First-principles data

compound & symmetry & system & functional & remark & result \\
\hline
SO3 & P21/c & +4.5% shear strain between [001] and [010] & r2SCAN+D3(BJ) & - & direction-averaged hole mass m$_{h}$ (harmonic mean) 3.562 m_0; median of the energy distribution of optical transitions 11.61 eV; strain-induced change in total energy 0.833 meV/atom; σ$_{shear}$ 0.475 GPa \\
La$_{2}$GeBr$_{2}$ & #166 & - & r2SCAN+D3(BJ) & doubtful & direction-averaged hole mass m$_{h}$ (harmonic mean) 0.924 m_0 \\
ScOF (scandium oxyfluoride) & #59 & - & rev-vdW-DF2 & doubtful & direction-averaged hole mass m$_{h}$ (harmonic mean) 1.403 m_0 \\
tetragonal calcium titanate & - & - & r2SCAN & doubtful & direction-averaged hole mass m$_{h}$ (harmonic mean) 1.899 m_0 \\
Zn$_{2}$HgCdS$_{4}$ & #121 & - & PBEsol & - & direction-averaged hole mass m$_{h}$ (harmonic mean) 0.253 m_0 \\
Ti$_{4}$CaSrO$_{10}$ & #1 & -3% biaxial strain parallel to (100), zero out-of-plane strain & PBEsol & doubtful & direction-averaged hole mass m$_{h}$ (harmonic mean) 1.181 m_0 \\
Ba2ZnAsSb & Cmc21 & - & PBEsol+D3 & - & direction-averaged hole mass m$_{h}$ (harmonic mean) 0.181 m_0 \\
Pb3STeSe & C2/m & +2.4% equibiaxial strain in (100) & r2SCAN & doubtful & direction-averaged hole mass m$_{h}$ (harmonic mean) 0.159 m_0 \\
SnAu$_{2}$SrSe$_{4}$ & #23 & - & PBEsol & - & direction-averaged hole mass m$_{h}$ (harmonic mean) 0.474 m_0 \\
Tl$_{2}$LaAcTe$_{3}$Se & #12 & +1% biaxial strain parallel to (001), zero out-of-plane strain & PBEsol & - & direction-averaged hole mass m$_{h}$ (harmonic mean) 0.279 m_0; strain-induced change in total energy 1.536 meV/atom; mean in-plane stress (negative in compression) 0.669 GPa \\
NbTaI$_{6}$Br$_{2}$ & #5 & under uniaxial strain of +1.5% in the [010] direction & rVV10 & doubtful & direction-averaged hole mass m$_{h}$ (harmonic mean) 0.821 m_0 \\
tetragonal SrHfO3 & I4/mcm & +0.75% uniaxial strain along [110] & HSE06 & doubtful & direction-averaged hole mass m$_{h}$ (harmonic mean) 2.039 m_0 \\
PbTaNO2 & P4mm & - & PBEsol & - & direction-averaged hole mass m$_{h}$ (harmonic mean) 0.325 m_0 \\
Zn$_{3}$Be$_{2}$S$_{5}$ & #160 & - & PBEsol & - & direction-averaged hole mass m$_{h}$ (harmonic mean) 0.483 m_0 \\
XeC2O4F2 & C2/m & at 0.5 GPa & v2-sregTM & doubtful & direction-averaged hole mass m$_{h}$ (harmonic mean) 4.718 m_0 \\
Nb$_{2}$BaNa$_{2}$O$_{7}$ & #139 & - & PBEsol & - & direction-averaged hole mass m$_{h}$ (harmonic mean) 1.829 m_0 \\